We ran LAK on r2SCAN geometries on an O atom (bonded to 1 Ga and 3 Zn; 2.91 Å from the defect) at interstitial H (charge +1; as a hydroxyl; nearest metals Zn at 2.5 Å, Zn at 2.6 Å, Zn at 2.6 Å, Zn at 2.7 Å and Zn at 2.7 Å) in amorphous ternary oxide containing gallium and zinc in a mole ratio of 1 to 5 (remark: such values missed their lab check; a learned potential made the glass; includes a lasting rearrangement of the glass) and found that its quadrupole coupling C_Q of ¹⁷O is -3.62 MHz.